compound; functional; remark; Gibbs adsorption energy within the harmonic approximation at 200 °C and 10 Pa [eV]; Gibbs adsorption energy within the harmonic approximation at 300 °C and 10 Pa [eV]; Gibbs adsorption energy within the harmonic approximation at 400 °C and 10 Pa [eV]
AlF3 adsorbed on Al/Ru-terminated RuAl(110); RPBE//rev-vdW-DF2; the same calculation in rev-vdW-DF2 missed its lab check on binding energies; 0.27; 0.51; 0.75
AlF2I on the Al-terminated (110) surface of D0₂₃ ZrAl3; RPBE//rev-vdW-DF2; the same calculation in rev-vdW-DF2 missed its lab check on binding energies; -0.34; -0.07; 0.20
AlHI2/Ni2Al3(10-11) (Al-terminated); RPBE//rev-vdW-DF2; the same calculation in rev-vdW-DF2 missed its lab check on binding energies; -0.54; -0.28; -0.01